* amorphous HfO2 with 6.7 OH per nm², reaction O-[C3H9Si]* + GaCl3 → O-GaCl2* + [C3H9Si]Cl at a full inhibitor layer of (dimethylamino)trimethylsilane (bound by SiMe3(NMe2) + H* → SiC3H9* + C2H7N; 2.5 per nm²), 1.19 nm² cell, gas at 10 Pa: transition-state theory on HSE06-D3(BJ)//r²SCAN+rVV10 (remark: not checked against measurements; one patch of a glass that a learned potential made; with estimated vibrations) log10[k(250 °C)/s⁻¹] for the adsorbed precursor state reacting -6.9